DFT results

## cubic lanthana (Ia-3, #206), temperature: 300
DFT (r2SCAN) results
phonon thermal conductivity κph in the direction where it is highest, from the Boltzmann equation with r2SCAN at 300 K: 6.47 W/m·K
average lattice thermal conductivity κL at 300 K without isotope scattering (Boltzmann transport equation, r2SCAN): 6.49 W/m·K
r2SCAN BTE 4ph share of heat-carrying phonon scattering at T = 300 K: 3.0 %
MFP below which phonons contribute 50% of κ_lat at 300 K (r²SCAN, BTE): 96.9 nm
phononic thermal conductivity κph parallel to the crystallographic a axis at 300 K from the BTE at the r2SCAN level: 6.47 W/m·K
lattice contribution to the thermal conductivity along b at 300 K (Boltzmann transport, r2SCAN meta-GGA): 6.47 W/m·K

## orthorhombic NbTiSrTl5Se8 (P2_12_12, #18)
r2SCAN+rVV10 results
density: 6.59 g/cm^3
decomposition energy (negative if stable): 26 meV per atom
cohesive energy per atom: 3.88 eV per atom

## trigonal NiBe3 intermetallic (P3m1, #156)
linear response in r2SCAN results
total EPC strength: 0.22

## Tl2TiOS2 (P21/c)
r2SCAN+rVV10 results
mean atomic volume: 25.0 Å^3/atom

## trigonal SnAl4Ga2LiAs7 (P3m1, #156)
DFT (r2SCAN) results
E_f: -0.53 eV per atom

## monoclinic InBeKSiS4 (C2, #5)
DFT (r2SCAN) results
calculated EP at the smallest direct gap: 0.90 eV

## tetragonal strontium titanium tantalum oxide Sr4TiTa3O12 (P4/mmm, #123)
DFT (r2SCAN) results
K0: 193 GPa

## tetragonal Sr2SiC4N8 (I-42m, #121)
r2SCANh results
net spin moment: 0.00 μ_B/atom

## In4Al (I4/m)
r2SCAN+rVV10 results
mean atomic volume: 24.1 Å^3/atom

## trigonal Mn2Sb2O7 (manganese pyroantimonate) (P3_121, #152)
r2SCAN+U results
density: 5.89 g/cm^3
decomposition energy (negative if stable): 21 meV per atom

## orthorhombic Mo2W2TlNa2O12 (Pmma, #51)
DFT (r2SCAN) results
minimum principal-axis plasma energy ħω_p,min: 4.48 eV
Ep,mid/Ep,max of the three principal plasma energies: 0.98
solar absorptance of a flat surface: 52 %
luminous transmittance in daylight (200 nm film): 12 %
localized surface plasmon resonance quality factor −ε1/ε2 at 555 nm: 0.00
power reflection coefficient at 555 nm: 5 %

## cubic TiNbRu2 intermetallic (Pm-3m, #221), (321) facet
DFT (r2SCAN) results
specific surface energy: 2.51 J m-2

## trigonal Be12SiB6 (P3m1, #156), wavelength: 633, thickness: 10
DFT-PBEsol results
minimum principal-axis plasma energy ħω_p,min: 3.11 eV
Ep,mid/Ep,max of the three principal plasma energies: 1
transparency bandwidth above the lowest plasmon energy: 0.00 eV
power reflection coefficient at 633 nm: 26 %
localized surface plasmon resonance quality factor −ε1/ε2 at 633 nm: 0.00
CIELAB L*: 52

## hexagonal gallium aluminum phosphide Ga2AlP3 (P6_3mc, #186), carriers: holes
PBEsol, with HSE06's band energies results
ρ_acoustic/ρ_total for holes, to the nearest 5%: 10 %
hole density-of-states effective mass (HSE06 bands): 0.78 m₀

## cubic rhodium telluride Rh2Te (Fm-3m, #225)
DFT-PBEsol results
density: 10.39 g/cm^3
decomposition energy (negative if stable): 90 meV per atom
N(EF): 0.82 per eV per atom

## Cu14ZnSi4 (I-42d)
DFT (r2SCAN) results
net spin moment: 0.00 μ_B/atom

## WRe2C2 (P63/mmc), (10-15) surface
DFT (r2SCAN) results
specific surface energy: 3.97 J m-2

## trigonal AlScTeO6 (P312, #149), temperature: 300
DFT (r2SCAN) results
κL along c at 300 K (r2SCAN-BTE): 11.83 W/m·K

## hexagonal Mo2Zn3Ga intermetallic (P6_3/mmc, #194), (11-20) facet
DFT (r2SCAN) results
specific surface energy: 1.75 J m-2

## stannite HgCu2SiTe4 (I-42m, #121)
r2SCAN+rVV10 results
mean atomic volume: 27.5 Å^3/atom

## pyrite iridium ditelluride, spin-orbit: if heavy
Eliashberg theory (on r2SCAN's linear response, with PBEsol's spin-orbit correction) results
intrinsic coherence length ξ0 (r²SCAN, SOC-corrected where applicable): 19 nm
spread of the SC gap Δ(k) over the FS (r2SCAN, incl. any SOC correction): 61 %
electron–phonon coupling constant times mean square phonon energy (r2SCAN, including any spin–orbit correction): 163 meV²

## tetragonal zinc beryllium selenide ZnBe3Se4 (P-4m2, #115)
hybrid DFT (HSE06) results
net spin moment: 0.00 μ_B/atom

## orthorhombic yttrium titanium oxide YTi2O5 (Pmn2_1, #31)
r2SCAN+U results
max. atomic moment: 0.59 μB
magnetisation μ0M: 0.00 T

## Hf2TiS6 (C2/m)
rev-vdW-DF2 results
mean atomic volume: 21.0 Å^3/atom

## cubic lithium bismuth telluride LiBiTe2 (Fd-3m, #227), temperature: 300
Boltzmann equation in PET-MAD, on a structure that the potential relaxed and DFT didn't results
mean ratio of phonon linewidth to phonon frequency at 300 K from the Boltzmann equation with MLIP force constants: 23.26 %

## triclinic Ga2BiGe4SbTe12 (P1, #1)
r2SCAN+rVV10 results
net spin moment: 0.00 μ_B/atom

## Bi2FeCrO6 (R3)
r2SCAN+U results
net spin moment: 0.20 μ_B/atom

## orthorhombic IrBeSbTe2 (Pca2_1, #29)
r2SCAN+rVV10 results
mean atomic volume: 22.0 Å^3/atom

## monoclinic Mg3YSb5Se6S6 (Cm, #8)
r2SCANh results
calculated electronic band gap: 2.15 eV

## hexagonal zirconium tantalum boride Zr2TaB6 (P6/mmm, #191), spin-orbit: if heavy
the Boltzmann equation for a metal (r2SCAN, scaled by Ziman's formula, with PBEsol's spin-orbit correction) results
Ziman resistivity ρe-ph at T = 77 K (r²SCAN plus SOC correction, if any): 0.50 μΩ-cm

## Ag2HgTiS4 (Pmn21)
r2SCAN+rVV10 results
E_f: -0.63 eV per atom

## orthorhombic SF4 (sulphur tetrafluoride) (Fdd2, #43)
the Bethe-Salpeter equation for an X-ray absorption spectrum (on r2SCAN's bands) results
BSE-calculated cross-section σ at the first peak of the sulfur K-edge NEXAFS spectrum: 0.72 Mb